| Crystal | Space group | Theory | Energy of mixing from Li2TiF6 and Na2TiF6 in the P-31m structure [meV/atom] |
|---|---|---|---|
| trigonal NaLiTiF6 | P312, trigonal | RPA@r2SCAN | 19.32 |